First-principles data

crystal & symmetry & functional & formation energy [eV/atom] \\
\hline
CaLaPuO6 & P-31c & DFT (r2SCAN) & -3.0 \\
GaTl₅S₄ & Pmmn & r²SCAN+rVV10 & -0.5 \\
Cu₂Pt₂Y & I4/mmm & DFT (r2SCAN) & -0.6 \\
Hg₂SrCs₂I₆ & C2/m & r²SCAN+rVV10 & -1.2 \\
CoCe₇Br₁₂ & P1 & r²SCAN+rVV10 & -1.8 \\
RbCdN₃O₆ & R3 & DFT (r2SCAN) & -0.7 \\
FeZr₆Hf₂ & P6̄2m & DFT (r2SCAN) & 0.0 \\
Ti2MoAu2 & Cmmm & DFT (r2SCAN) & -0.3 \\